Simulation summary

Crystal & Symmetry & Theory & Result \\
\hline
monoclinic CoFeAm₂O₆ & P2₁/c, no. 14 & r²SCAN+U & density 10.29 g/cm³; formation energy with spin-orbit coupling -2.439 eV/atom \\
orthorhombic YMo₂F₁₁ & Ibam, no. 72 & r²SCAN+U & density 4.20 g/cm³ \\
hexagonal Sc₄AuC₂As & P6̄m2, no. 187 & r2SCAN & density 5.96 g/cm³ \\
orthorhombic AgInSeS & I2₁2₁2₁, no. 24 & r²SCAN+rVV10 & density 5.37 g/cm³ \\